DFT results

* α-In2Se3-type Ga2Se3 monolayer, +4% equibiaxial strain, uniform 180° polarization switching, no cell relaxation: DFT (LDA) (remark: not checked against measurements) switching barrier 47.67 meV per 5-atom cell